DFT-PBEsol predicts that a neutral Cd vacancy (site 2 of 2) in Cd2HgS3 in P63mc (36-atom cell) (remark: doubtful) has a calculated widest gap near the Fermi level of 0.409 eV.
DFT-PBEsol predicts that a neutral iridium-on-sulfur antisite defect (site 2 of 2) in monoclinic CuIrS2 in P2_1/m (supercell size: 32 atoms) has a net spin moment of the cell of 1 μB and a largest spin moment on one atom of 0.466 μB.